A neutral vacancy on the Ca sublattice (V_Ca) in CaAuAs (P31m) (27-atom cell, μi = μi(pure element)) was studied in PBEsol+D3(BJ) (remark: doubtful: it includes the strain energy of another functional's geometry), where its defect formation energy equals 4.59 eV. Within r2SCAN, Sr3Cu2In4 (C2/m) is found to have a lattice constant a of 11.66 Å, a lattice constant b of 4.744 Å, a lattice constant c of 9.469 Å, a density of 5.752 g/cm³, a mean distance to the nearest neighbour of 2.933 Å and a β of the conventional cell of 110.6 °. MoNi2Zn (P4/mmm) was studied in r2SCAN, where its volume equals 12.2 Å³ per atom. Al substituting for Fe in Nb6FeSn (Pm-3) (1 in 4) was studied in PBEsol, where its substitution energy equals -1.03 eV. A (11-20)-oriented surface of CaNbB4 (P6/mmm) (d_slab = 9.3 Å) was studied in SevenNet-l3i5 (machine-learned potential), where its surface energy equals 1.73 J/m². A neutral Ni antisite on the Cr site (Ni_Cr) in Cr2Ir9Ni (P4/mmm) (48-atom supercell) was studied in r2SCAN (remark: doubtful), where its density of states within about 0.4 eV of the Fermi level equals 0.841 states/eV per atom, its spin polarisation near the Fermi level equals 17.81 %, its net spin moment of the cell equals 0.872 μB and its largest spin moment on one atom equals 2.398 μB. Zn substituting for Cu in TiCu3 (P63/mmc) (1 in 18) was studied in PBEsol, where its density of states within about 0.4 eV of the Fermi level equals 0.882 states/eV per atom. Within PBEsol+DMFT, a Co atom occupying a Fe lattice site (Co_Fe) in FeIr2Pt (I-4m2) (sublattice concentration 1/8) is found to have a largest lasting moment of a d shell in the paramagnet of 2.177 μB and a largest instantaneous moment of a d shell of 2.586 μB. Within LDA, Y2BiTe (R-3m) is found to have a density of states within about 0.4 eV of the Fermi level of 0.439 states/eV per atom. Within r2SCAN, the (001) surface of Tl2HgSiTe4 (I-42m) (10.5 Å film) (remark: doubtful: it includes the strain energy of another functional's geometry) is found to have a surface energy of 0.54 J/m². Within PBEsol, Cu3SbTe2S2 (P1) is found to have a density of states within about 0.4 eV of the Fermi level of 0.417 states/eV per atom and an energy of mixing from Cu3SbS4 and Cu3SbTe4 in the I-42m structure of 15.47 meV/atom. Within vdW-DF3-opt2, a (11-20)-oriented surface of CaZnGe (P-6m2) (d_slab = 8.4 Å) (remark: doubtful: it includes the strain energy of another functional's geometry) is found to have a surface energy of 1.14 J/m². Within r²SCAN+D3(BJ)-ATM, neutral interstitial H (H_i) in SrMg2Rh2 (I4/mmm) (25-atom supercell) is found to have a density of states within about 0.4 eV of the Fermi level of 0.364 states/eV per atom. A (010)-oriented surface of Y2RhSn (P21/m) (d_slab = 5.8 Å) was studied in r2SCAN, where its density of states within about 0.2 eV of the Fermi level equals 0.599 states/eV per atom. A neutral Pt antisite on the vanadium site (Pt_V) in Hf2V3Pt (R-3m) (24-atom cell, μi = μi(pure element)) was studied in TM (remark: doubtful: the cell isn't fully relaxed), where its defect formation energy equals -1.22 eV. I substituting for S in Ag2CuSbS4 (I-42m) (1 in 16) was studied in r²SCAN+D3(BJ)+SOC, where its density of states within about 0.4 eV of the Fermi level equals 0.305 states/eV per atom. N substituting for Si (site 2 of 4) in SnSi2 (P2/m) (1 in 16) was studied in r²SCAN+D3(BJ)-ATM, where its substitution energy equals 0.99 eV. Within optB88-vdW, HfZr2N (Immm) (remark: doubtful: it includes the strain energy of another functional's geometry) is found to have an energy of formation of -1.05 eV per atom. ordered Ta0.5Nb0.5W2 (P-1) was studied in r2SCAN, where its density equals 16.93 g/cm³, its mean distance to the nearest neighbour equals 2.734 Å, its lattice constant a equals 5.547 Å, its lattice constant b equals 5.547 Å, its lattice constant c equals 7.008 Å and its mean distance from Ta to its 8 nearest neighbours equals 2.795 Å. Within HSE06, a vanadium atom occupying a Sn lattice site in SnGeSi2O8 (P2) (sublattice concentration 1/4) is found to have a lattice constant a of 4.291 Å, a lattice constant b of 5.231 Å, a lattice constant c of 4.729 Å, a mean distance from the doped site to its 6 nearest neighbours of 1.918 Å and a change in volume per atom of -1.436 %. A (101)-oriented film of TiBi2 (with a thickness of about 9 Å) was studied in HSE06, where its work function equals 3.97 eV. Within PBEsol, a (001)-oriented surface of V10Mn (C2/m) (d_slab = 4.9 Å) is found to have a work function of 3.98 eV. Within HSE06, the (010) surface of InGaB2As4 (P1) (9.2 Å film) is found to have an electron affinity of 4.26 eV. Ba4Pt8As3P (C222) was studied in PBEsol, where its volume equals 26.8 Å³ per atom.